monoclinic Zn3STe2 (Cc) was studied in DFT-PBEsol, where its m_h* (harmonic average over directions) equals 0.257 m₀.
monoclinic HfZrS2Se2 (C2/m) was studied in rVV10, where its m_h* (harmonic average over directions) equals 0.567 m₀.